Simulation summary

crystal & symmetry & case & method & remark & result \\
\hline
amorphous phase of In-Ga-Zn-O with 3:1:2 cation stoichiometry & - & In atom (bonded to 5 O; 3.56 Å from the defect) at an O vacancy (charge +2; the missing O was bonded to 1 In, 1 Ga and 2 Zn; nearest metals Zn at 2.0 Å, Zn at 2.3 Å, In at 2.6 Å, Ga at 2.6 Å and In at 3.3 Å) & r²SCAN & not checked against measurements; a learned potential made the glass; without the cell's charged background, about 0.2 eV higher per unit of positive charge; with the core hole its sign may differ & initial-state In 1s binding-energy shift (relative to its element's mean in the defect-free film) -0.03 eV; initial-state In 1s binding-energy shift (relative to the same atom without the defect) -0.41 eV \\
Si(110) surface with all other sites capped by H & - & band of the Si-H stretch of SiH bonded to three Si (3 modes per cell) at the reacting site before the step Cl* + H* → HCl(g) (at two bonded surface atoms (Si-Cl and Si-H)), cell area 1.3 nm² & GGA-PBEsol & - & mean length of the stretching bonds 1.506 Å \\
rock-salt MgO & - & oxygen–magnesium divacancy (Vac$_{\mathrm{O}}$–Vac$_{\mathrm{Mg}}$), net charge 0 e & r²SCAN & - & Bader charge of O (one atom 3.7 Å from the defect's centre) -1.67 e; Bader charge of Mg (one atom 5.3 Å from the defect's centre) 1.66 e \\
zinc-blende GaAs & F-43m & Sb on As's site, neutral & r²SCAN & - & on-site force constant of Sb (in any direction) 11.7 eV/Å² \\